[transition-state theory on rev-vdW-DF2//r²SCAN+rVV10] pristine Cu(111), reaction WCl5 → WCl4* + Cl*, 0.88 nm² surface unit cell, gas-phase pressure of 10 Pa (remark: this method missed its lab check on sticking probabilities): activation energy of the reaction from the adsorbed state, from the local Arrhenius slope at 250 °C = 0.24 eV, log10[k(250 °C)/s⁻¹] for the adsorbed precursor state reacting = 10.3, log10 of the backward rate constant (s⁻¹) at 250 °C = 7.9, log10 of the forward rate per site in s⁻¹ at 250 °C, ignoring the reverse reaction = 4.1